Q: What does rev-vdW-DF2 give for a sheet of Lu2CAt2 (P-3m1) (1 layer)?
A: The electron affinity is 4.18 eV.